With DFT-r2SCAN, we obtain for scandium monosilicide (ScSi) (Amm2) a magnetic moment of 0.0 μB/atom. Calculations on MgZn2Te3 (magnesium zinc telluride) (P31) with r2SCAN+rVV10 yield a calculated density of 4.98 g/cm³, an energy relative to competing phases of 15 meV per atom and an atomization energy per atom of 2.78 eV per atom. With DFT-r2SCAN, we obtain for VCrGe2 (vanadium chromium germanide) (C2/m) a calculated density of 6.53 g/cm³, an energy relative to competing phases of 61 meV per atom, an atomization energy per atom of 4.09 eV per atom and a DOS at EF of 0.37 per eV per atom. With DFT-r2SCAN, we obtain for Ga3C (gallium carbide) (C2) a calculated density of 5.47 g/cm³, an energy relative to competing phases of 33 meV per atom, an atomization energy per atom of 4.00 eV per atom and a DOS at EF of 0.14 per eV per atom. With DFT-r2SCAN, we obtain for a (1 2 1) slab of Sr2ReO4 (strontium rhenium oxide) (I4/m) a surface energy per unit area of 0.7 J/m². Calculations on Cu(OH)Br (Pbca) with r2SCAN+rVV10 yield a V/N of 14 Å3/atom. Calculations on Fe9Si (P63/mmc) with DFT-r2SCAN yield a V/N of 12 Å3/atom. With r2SCAN+U, we obtain for CrRh3O6 (chromium rhodium oxide) (R3) a V/N of 10 Å3/atom. With derived from diffusion Monte Carlo on cohesion (with LDA's fixed nodes) and from the RPA on formation and cohesion (on r2SCAN's orbitals), we obtain for barium antimonate (BaSb2O6) (P-31m) an amount by which the random phase approximation underestimates the cohesive energy of 0.35 eV per atom. Calculations on FeMoF6 (iron molybdenum fluoride) (R-3) with r2SCAN+U yield a formation energy per atom of -2.7 eV per atom. With DFT-r2SCAN, we obtain for Co3Ge (cobalt germanide) (Cmcm) a modulus of elasticity in shear of 73 GPa and a Young modulus of 195 GPa. Calculations on intermetallic MoIrAl3 (Pnma) with DFT-r2SCAN (remark: the magnetic order is undecided) yield a magnetic moment of 0.0 μB/atom. With AFQMC on cohesion (against r2SCAN), we obtain for RbSbO3 (R-3) a change in cohesive energy on going from DFT to auxiliary-field QMC of -0.01 eV per atom. Calculations on FeCoSi (C2/m) with DFT-r2SCAN (remark: the magnetic order is undecided) yield a magnetic moment of 0.0 μB/atom. With DFT-r2SCAN, we obtain for PdHf2O5 (P-1) a formation energy per atom of -2.9 eV per atom. Calculations on NiTeSe5 (P1) with r2SCAN+rVV10 yield a formation energy per atom of -0.1 eV per atom.